Simulation summary

- amorphous InGaZnO4 with a surface OH density of 6.9 nm⁻², surface Ga atom (bonded to 4 O; 4.7 Å below the adsorbate-free surface's top heavy atom) beside intact adsorbed TaCl5, coverage 0.86 × 10¹⁴ cm⁻²: HSE06 ΔSCF on r2SCAN+rVV10 geometries (remark: its lab check passed, but had no case like this; one small patch, and a learned potential made the glass; the surface is metastable, as it has a lower form; at best metastable, as a reacted form is lower; a bond of the surface opens) ΔEB(Ga 2p3/2) relative to the substrate line -0.13 eV